{"formula": "GaAs", "sg": "F-43m", "case": "recoil event initiated on the arsenic sublattice, 15.7 eV PKA bonded to 4 Ga, 144-atom supercell, 0 K, recoil along [0.75 0.4 1], 54° from the direction to a bonded neighbor, impact parameter 1.3 Å relative to the As atom 3.8 Å ahead, single trajectory", "xc": "r²SCAN molecular dynamics", "number of vacant As sites left": 1, "number of vacant Ga sites left": 0.00, "number of atoms left out of place (interstitial, shifted or on another element's site)": 2, "number of atoms that took a like atom's site": 0.00, "final distance of the struck atom from its site [Å]": 5.0}